DFT results

Al2AgLiTe4 (I-4) / HSE06 / computed energy band gap 2.78 eV
ZnCs2Si (Cmcm) / r²SCAN / magnetic moment 0.00 μB/atom
FeScTaO5 (Cc) / r2SCAN+U / magnetic moment 0.00 μB/atom
VMnF7 (C2/m) / r2SCAN+U / volume per atom 14.1 A^3/atom
SnAg2SrO4 (P2/c) / r²SCAN / formation energy -1.56 eV/atom
RuNaO3 (R-3) / HSE06 / computed direct band gap 2.38 eV
Cr4Li3O8 (P1) / r2SCAN+U / density 4.27 g/cm3 / energy relative to the most stable decomposition products 44 meV atom⁻¹
SnInNb2 (Pm) / r²SCAN / volume per atom 21.0 A^3/atom
LiAgGeO2 (Cm) / r²SCAN / magnetic moment 0.00 μB/atom
TiSrO (P2/c) / the learned potential PET-MAD, at its own relaxed structure and not DFT's / equilibrium volume predicted by a machine-learned interatomic potential 17.40 A^3/atom / E_f (MLIP energies, MLIP-relaxed geometries) -1.957 eV/atom / ML-potential decomposition energy (negative if stable, all structures relaxed with the same potential) 61 meV atom⁻¹
Sn3NbTe5 (P1) / r2SCAN+rVV10 / magnetic moment 0.00 μB/atom
PdVGe (Pnma), double counting: fixed, bands: r2scan, kelvin: 600 / r2SCAN+DMFT at 600 K with a fixed double counting, paramagnetic / PM-state E_gap (DMFT) 0.0 eV / largest dynamically screened local magnetic moment along a single axis in the paramagnetic phase (DMFT) 1.17 Bohr magnetons / largest single-axis instantaneous local moment from dynamical mean-field theory 2.24 Bohr magnetons
TiMo4Ga2 (P2/m) / r²SCAN / volume per atom 15.2 A^3/atom
Ge2C (Cmmm) / r²SCAN / formation energy 0.05 eV/atom
GaCu2Ba3 (Cmcm) / r²SCAN / magnetic moment 0.00 μB/atom
NiTe3O8 (Ia-3), (100) facet, NM calculation / r2SCAN+rVV10 / valence band maximum below the vacuum level 5.27 eV
Ru2NdO5 (Pnma) / r²SCAN (remark: 4f moments left out) / largest local moment 0.83 Bohr magnetons / Js 0.00 T / absolute spin polarisation at the Fermi level 0.00 % / energy advantage of parallel spin alignment over the best alternative arrangement -11 meV per magnetic atom
Sr2GaSnN3 (P21/c) / r²SCAN / computed energy band gap 1.63 eV
Fe6Zn (R-3) / r²SCAN / density 7.99 g/cm3 / energy relative to the most stable decomposition products 14 meV atom⁻¹ / cohesive energy per atom 4.20 eV/atom / total DOS at the Fermi energy 0.67 per eV per atom
Ni4MoP (P-62m) / r²SCAN / density 8.76 g/cm3 / energy relative to the most stable decomposition products 110 meV atom⁻¹ / cohesive energy per atom 4.81 eV/atom / total DOS at the Fermi energy 0.87 per eV per atom
AuCuSeO4 (P1) / r2SCAN+rVV10 / formation energy -0.58 eV/atom
TcRuCa2O6 (P2_1/c) / r²SCAN / largest local moment 1.49 Bohr magnetons / Js 0.00 T / energy advantage of parallel spin alignment over the best alternative arrangement -89 meV per magnetic atom
In3O5 (P1) / r²SCAN (remark: the magnetic order is undecided) / largest local moment 0.32 Bohr magnetons / Js 0.02 T / energy advantage of parallel spin alignment over the best alternative arrangement 0.0 meV per magnetic atom
Fe9Ge (C2), (311) facet / r²SCAN / γ_surf 2.12 J m⁻²